BiNiO3 (space group P-1), double counting: following, bands: r2scan, kelvin: 600, wavelength: 633 / r²SCAN+DMFT at 600 K with no U on the anions, paramagnetic, at long wavelengths / long-wave refractive index by DMFT: 3.44
NiCrO4 (space group Cmcm, No. 63), double counting: following, bands: r2scan, kelvin: 600, wavelength: 633 / r²SCAN+DMFT at 600 K with no U on the anions, paramagnetic, at long wavelengths / long-wave refractive index by DMFT: 2.40
Nb2VO4 (space group Pnnm, No. 58), double counting: following, bands: r2scan, kelvin: 600, wavelength: 633 / r²SCAN+DMFT at 600 K with no U on the anions, paramagnetic, at long wavelengths / long-wave refractive index by DMFT: 3.11
Cr3O5 (space group P-1, No. 2), double counting: following, bands: r2scan, kelvin: 600, wavelength: 633 / r²SCAN+DMFT at 600 K with no U on the anions, paramagnetic, at long wavelengths / long-wave refractive index by DMFT: 2.79
HgNiMn2O6 (space group R-3, No. 148), double counting: following, bands: r2scan, kelvin: 600, wavelength: 633 / r²SCAN+DMFT at 600 K with no U on the anions, paramagnetic, at long wavelengths / long-wave refractive index by DMFT: 2.71
columbite-type NiV2O6 (space group Pbcn), double counting: following, bands: r2scan, kelvin: 600, wavelength: 633 / r²SCAN+DMFT at 600 K with no U on the anions, paramagnetic, at long wavelengths / long-wave refractive index by DMFT: 2.66
La3TiO6 (space group Cmc21, No. 36) / r²SCAN+DMFT at 600 K with no U on the anions, paramagnetic, at long wavelengths / long-wave refractive index by DMFT: 2.41
MnCrVO6 (space group P-1, No. 2) / r²SCAN+DMFT at 600 K with no U on the anions, paramagnetic, at long wavelengths / long-wave refractive index by DMFT: 2.39
Ni5Ti3O12 (space group R3, No. 146), double counting: following, bands: r2scan, kelvin: 600, wavelength: 633 / r²SCAN+DMFT at 600 K with no U on the anions, paramagnetic, at long wavelengths / long-wave refractive index by DMFT: 2.62
Ta6V3O11 (space group P-3m1), double counting: following, bands: r2scan, kelvin: 600, wavelength: 633 / r²SCAN+DMFT at 600 K with no U on the anions, paramagnetic, at long wavelengths / long-wave refractive index by DMFT: 3.06
Ni2O3 (space group R-3, No. 148), double counting: following, bands: r2scan, kelvin: 600, wavelength: 633 / r²SCAN+DMFT at 600 K with no U on the anions, paramagnetic, at long wavelengths / long-wave refractive index by DMFT: 4.71
Pr2Fe2O3S2 (space group I4/mmm, No. 139) / PBEsol+DMFT at 600 K with no U on the anions, paramagnetic, at long wavelengths / long-wave refractive index by DMFT: 2.52
La2NiO4 (space group P42/ncm, No. 138) / r²SCAN+DMFT at 600 K with no U on the anions, paramagnetic, at long wavelengths / long-wave refractive index by DMFT: 2.19
PbVO3 (space group P4mm), double counting: following, bands: r2scan, kelvin: 600, wavelength: 633 / r²SCAN+DMFT at 600 K with no U on the anions, paramagnetic, at long wavelengths / long-wave refractive index by DMFT: 2.58
BiCrMoO6 (space group Pna21, No. 33), double counting: following, bands: r2scan, kelvin: 600, wavelength: 633 / r²SCAN+DMFT at 600 K with no U on the anions, paramagnetic, at long wavelengths / long-wave refractive index by DMFT: 2.80
CaV4O9 (space group P4/n, No. 85) / r²SCAN+DMFT at 600 K with no U on the anions, paramagnetic, at long wavelengths / long-wave refractive index by DMFT: 2.17